First-principles data

HSE06 hybrid DFT gives zinc-blende LiI [F-43m] a calculated minimum direct band gap of 5.47 eV. Experimentally, LiI (Fm-3m) has a band gap of 6.0 eV.
HSE06 hybrid DFT gives LiBeSb [R3m] a calculated minimum direct band gap of 1.97 eV.